Calculated properties

rMS-RPBEl run on AgCuIrTi (F-43m) finished: volume per atom = 14.6 Å³/atom
DFT (PBEsol) run on Zr3Sb2 (R-3m) finished: enthalpy of formation = -0.52 eV atom⁻¹
WC run on Ag4BiSn (F-43m) finished: volume per atom = 20.7 Å³/atom
DFT (PBEsol) run on CdMgS3Zn (Cm) finished: calculated bandgap = 1.96 eV